[r2SCAN+rVV10] BaGeS2 (No. 26): mean electron effective mass = 0.51 m_e
[DFT-r2SCAN] SrYPd2Al4 (No. 38): interband ε2 (3 eV) = 10, interband ε2 (5 eV) = 5.3